Simulation summary

monoclinic PuCeK2S4 (P2/m, No. 10)
functional: r2SCAN+rVV10
spacing between the uppermost valence band and the next one of like spin: 0.00 eV
ΔE to VB top of opposite spin: 0.61 eV

monoclinic MnLuF7 (P21/m, No. 11)
functional: r2SCAN+U
spacing between the uppermost valence band and the next one of like spin: 0.01 eV

tetragonal ULiN2 (I41/amd, No. 141)
functional: DFT-r2SCAN
spacing between the uppermost valence band and the next one of like spin: 1.90 eV

tetragonal FeLiBr4 (I-4, No. 82)
functional: r2SCAN+U+rVV10
spacing between the uppermost valence band and the next one of like spin: 0.04 eV

tetragonal MnTlBr2F (P4/mmm, No. 123)
functional: r2SCAN+U+rVV10
spacing between the uppermost valence band and the next one of like spin: 0.41 eV

RbHg2TcBr8 (P-1)
functional: r2SCAN+rVV10
spacing between the uppermost valence band and the next one of like spin: 0.68 eV

orthorhombic CoCl2·H2O (Pna21, No. 33)
functional: r2SCAN+U+rVV10
spacing between the uppermost valence band and the next one of like spin: 0.09 eV

hexagonal CuAgO2 (P63/mmc, No. 194)
functional: DFT-r2SCAN
spacing between the uppermost valence band and the next one of like spin: 0.25 eV

Tl2CeAcSe4 (P2/m)
functional: r2SCAN+rVV10
spacing between the uppermost valence band and the next one of like spin: 0.57 eV
ΔE to VB top of opposite spin: 0.57 eV

Sr2YPuO6 (P21/c)
functional: DFT-r2SCAN
spacing between the uppermost valence band and the next one of like spin: 0.00 eV

Fe2OCl2 (Fddd)
functional: r2SCAN+U
spacing between the uppermost valence band and the next one of like spin: 0.05 eV

orthorhombic MnCaO3 (Cmcm, No. 63)
functional: r2SCAN+U
spacing between the uppermost valence band and the next one of like spin: 0.00 eV

Tl2GaVCl6 (P-1)
functional: r2SCAN+U+rVV10
spacing between the uppermost valence band and the next one of like spin: 0.04 eV

CsMgMnBr5 (C2/c)
functional: r2SCAN+U+rVV10
spacing between the uppermost valence band and the next one of like spin: 0.00 eV

orthorhombic SrCo3P3O12 (Imma, No. 74)
functional: r2SCAN+U
spacing between the uppermost valence band and the next one of like spin: 0.00 eV

monoclinic CoKBr2F (P21/m, No. 11)
functional: r2SCAN+U+rVV10
spacing between the uppermost valence band and the next one of like spin: 0.01 eV

CoGaCr4S8 (F-43m)
functional: DFT-r2SCAN
spacing between the uppermost valence band and the next one of like spin: 0.43 eV

Sr2FeN2 (C2/m)
functional: DFT-r2SCAN
spacing between the uppermost valence band and the next one of like spin: 0.31 eV

tetragonal UGeO4 (I41/amd, No. 141)
functional: r2SCAN+U
spacing between the uppermost valence band and the next one of like spin: 0.18 eV

monoclinic VGaZnO4 (C2/m, No. 12)
functional: r2SCAN+U
spacing between the uppermost valence band and the next one of like spin: 0.00 eV

monoclinic NpSrK2Se4 (P2/m, No. 10)
functional: r2SCAN+rVV10
spacing between the uppermost valence band and the next one of like spin: 0.01 eV

Fe2V4O13 (P21/c)
functional: r2SCAN+U
spacing between the uppermost valence band and the next one of like spin: 0.00 eV

tetragonal RuRb2Br2Cl4 (I4/mmm, No. 139)
functional: r2SCAN+rVV10
spacing between the uppermost valence band and the next one of like spin: 0.52 eV

In2PaI4Cl2 (C2/m)
functional: r2SCAN+rVV10
spacing between the uppermost valence band and the next one of like spin: 1.38 eV
ΔE to VB top of opposite spin: 1.41 eV